r2SCAN run on alpha-thorium disilicide finished: modulus of rigidity = 44 GPa, E-modulus = 117 GPa
r2SCAN+rVV10 run on potassium magnesium carbonate (space group R3̄m) finished: modulus of rigidity = 27 GPa, E-modulus = 71 GPa
r2SCAN+rVV10 run on MgZnB₂O₅ (space group P1̄) finished: modulus of rigidity = 54 GPa, E-modulus = 144 GPa
r2SCAN run on Sc₇Pt₂Te₂ (space group Imm2) finished: modulus of rigidity = 37 GPa, E-modulus = 97 GPa
r2SCAN run on BaPt2Zn3 (space group P6/mmm) finished: modulus of rigidity = 34 GPa, E-modulus = 90 GPa
r2SCAN run on Na3ScF6 (space group P21/c) finished: modulus of rigidity = 26 GPa, E-modulus = 65 GPa
r2SCAN run on YPdIn (space group P6̄2m) finished: modulus of rigidity = 28 GPa, E-modulus = 76 GPa
r2SCAN run on FeCr3O4(OH)4 (space group Cm) finished: modulus of rigidity = 106 GPa, E-modulus = 263 GPa
r2SCAN run on ZrPdAgIn (space group F4̄3m) finished: modulus of rigidity = 32 GPa, E-modulus = 88 GPa
r2SCAN run on LaNiIr₃Be₄ (space group P4/mmm) finished: modulus of rigidity = 63 GPa, E-modulus = 168 GPa
PBE run on CeZrCSe (space group P63mc) finished: modulus of rigidity = 74 GPa, E-modulus = 184 GPa
r2SCAN+rVV10 run on lithium hexafluorogermanate (space group P3̄1m) finished: modulus of rigidity = 15 GPa, E-modulus = 38 GPa
r2SCAN run on Ca₂Pt₂Ge (space group C2/c) finished: modulus of rigidity = 38 GPa, E-modulus = 99 GPa
r2SCAN run on FeRuAl₂ (space group Fm3̄m), NSP calculation finished: modulus of rigidity = 110 GPa, E-modulus = 280 GPa
r2SCAN run on VMoC₂ (space group P6₃/mmc) finished: modulus of rigidity = 191 GPa, E-modulus = 480 GPa
r2SCAN+rVV10 run on HgB₂O₃ (space group P1̄) finished: modulus of rigidity = 28.1 GPa, E-modulus = 68.6 GPa